Q: What does r2SCAN + Landauer transport give for the (10-11)[1-210] symmetric tilt grain boundary in hcp Re (remark: this method missed its lab check; may not be converged)?
A: The AR is 0.633 fΩ m², the mean electron reflection probability is 43.4 % and the ballistic Landauer conductance per unit area is 0.6851 ×10¹⁵ S/m².

Task: estimate the r2SCAN + Landauer transport result for the CsCl-type RuAl(110) / 4 atomic planes of bcc W(110) / CsCl-type RuAl(110) junction (lowest layer listed first, matched at 2:4:2 surface cells, strain within 3.9%, close-packed rows parallel) (remark: this method missed its lab check on sharp joins of pure metals; an idealized interface; it has moments that may be an artifact).
Answer: AR 6.19 fΩ m², mean electron reflection probability 89.1 % and ballistic Landauer conductance per unit area 0.1441 ×10¹⁵ S/m²

Task: estimate the PBEsol + spin-orbit coupling + Landauer transport result for the asymmetric 35.4° grain boundary (1 -4 1)/(-11 -4 5) (Σ27) in fcc Ir (remark: the same calculation in r2SCAN missed its lab check; a form of nearly equal energy has another resistance).
Answer: AR 0.649 fΩ m², average reflection probability R for electrons incident from the (1 -4 1) grain 55.8 %, average reflection probability R for electrons incident from the (-11 -4 5) grain 55.5 % and ballistic Landauer conductance per unit area 0.8576 ×10¹⁵ S/m²

Task: estimate the r2SCAN + Landauer transport result for the asymmetric 50.1° grain boundary (2 -3 0)/(-2 8 -7) (Σ39) in L12 Al3Sc (remark: this method missed its lab check on pure metals' clean boundaries).
Answer: AR 1.80 fΩ m², average reflection probability R for electrons incident from the (2 -3 0) grain 50.8 %, average reflection probability R for electrons incident from the (-2 8 -7) grain 50.5 % and ballistic Landauer conductance per unit area 0.2808 ×10¹⁵ S/m²

Q: What does LAK + Landauer transport give for the C54 TiSi2(001) / C11b WSi2(110) junction (listed from the bottom up, strained by up to 2.7%, close-packed rows parallel, with a the shortest axis and c the longest) (remark: the same calculation in r2SCAN missed its lab check on sharp joins of pure metals; an idealized interface; sensitive to the cell, as the crystal has few channels)?
A: The AR is 9.00 fΩ m², the average electron reflection probability R from the lower TiSi2 side is 87.0 %, the average reflection probability of electrons arriving from the overlying WSi2 is 43.5 % and the ballistic Landauer conductance per unit area is 0.07250 ×10¹⁵ S/m².

Q: What does r2SCAN + Landauer transport give for the (22-45)[1-100] symmetrical tilt boundary in hexagonal close-packed hafnium (remark: this method missed its lab check; may depend on the cell's size)?
A: The AR is 3.28 fΩ m², the mean electron reflection probability is 63.7 % and the ballistic Landauer conductance per unit area is 0.1945 ×10¹⁵ S/m².

Q: What does LAK + Landauer transport give for the (312) twin boundary in C11b MoSi2 (remark: the same calculation in r2SCAN missed its lab check on pure metals' clean boundaries; sensitive to the cell, as the crystal has few channels)?
A: The AR is 7.80 fΩ m², the mean electron reflection probability is 45.9 % and the ballistic Landauer conductance per unit area is 0.05885 ×10¹⁵ S/m².

Task: estimate the PBEsol + Landauer transport result for the Σ67 (776)[1-10] symmetric tilt grain boundary in bcc Ta (remark: the same calculation in r2SCAN missed its lab check; may depend on the cell's size).
Answer: AR 0.835 fΩ m², mean electron reflection probability 59.6 % and ballistic Landauer conductance per unit area 0.7144 ×10¹⁵ S/m²

Task: estimate the PBEsol + Landauer transport result for the Σ59 (7-13)[11-2] symmetric tilt grain boundary in CsCl-type RuAl (remark: the same calculation in r2SCAN missed its lab check on pure metals' clean boundaries; its magnetic state is unsure).
Answer: AR 1.01 fΩ m², mean electron reflection probability 57.4 % and ballistic Landauer conductance per unit area 0.5686 ×10¹⁵ S/m²

Q: What does LAK + Landauer transport give for the Σ29 (423)[11-2] symmetric tilt grain boundary in fcc Ag (remark: the same calculation in r2SCAN missed its lab check)?
A: The AR is 0.220 fΩ m², the mean electron reflection probability is 16.2 % and the ballistic Landauer conductance per unit area is 0.7342 ×10¹⁵ S/m².

Task: estimate the PBEsol + Landauer transport result for a melt-quenched Ta3SiN2 interlayer about 10 Å thick between bcc Mo(110) electrodes (lowest-E of 3 small models, layers in order from the bottom up, parallel close-packed rows) (remark: the same calculation in r2SCAN missed its lab check on sharp joins of pure metals; a learned potential made the glass).
Answer: AR 3.54 fΩ m², mean electron reflection probability 80.9 % and ballistic Landauer conductance per unit area 0.2288 ×10¹⁵ S/m²

Task: estimate the r2SCAN + Landauer transport result for the Σ77 (8-23)[11-2] symmetric tilt grain boundary in fcc Cu (remark: this method missed its lab check).
Answer: AR 0.144 fΩ m², mean electron reflection probability 14.1 % and ballistic Landauer conductance per unit area 0.9777 ×10¹⁵ S/m²

Q: What does LAK + Landauer transport give for the Σ17 (223)[1-10] symmetric tilt grain boundary in fcc Al (remark: the same calculation in r2SCAN missed its lab check)?
A: The AR is 0.371 fΩ m², the mean electron reflection probability is 33.7 % and the ballistic Landauer conductance per unit area is 0.9092 ×10¹⁵ S/m².

Q: What does r2SCAN + Landauer transport give for the Σ9 (110)/(-7-78)[1-10] asymmetric tilt grain boundary in bcc W (remark: this method missed its lab check; may not be converged)?
A: The AR is 1.74 fΩ m², the average reflection probability R for electrons incident from the (110) grain is 57.8 %, the average reflection probability R for electrons incident from the (-7-78) grain is 60.0 % and the ballistic Landauer conductance per unit area is 0.3384 ×10¹⁵ S/m².

Q: What does LDA + Landauer transport give for a junction of two B20-phase CoSi(001) electrodes separated by a layer of C with an areal density of 7.8 atoms nm⁻² (written bottom/top, parallel close-packed rows) (remark: the same calculation in r2SCAN missed its lab check on sharp joins of pure metals; an idealized interface; sensitive to the cell, as the crystal has few channels; its magnetic state is unsure; a lower structure may exist)?
A: The AR is 41.0 fΩ m², the mean electron reflection probability is 76.2 % and the ballistic Landauer conductance per unit area is 0.01860 ×10¹⁵ S/m².

Task: estimate the LAK + Landauer transport result for the Σ13 (320)[001] symmetric tilt grain boundary in rock-salt ZrN (remark: the same calculation in r2SCAN missed its lab check on pure metals' clean boundaries).
Answer: AR 0.959 fΩ m², mean electron reflection probability 51.9 % and ballistic Landauer conductance per unit area 0.5404 ×10¹⁵ S/m²